At the r²SCAN+rVV10 with HSE06 band edges level, P42/mnm MgH2(100) on Fm-3m PbS(100) shows a valence-band offset (MgH₂ minus PbS) of -2.30 eV.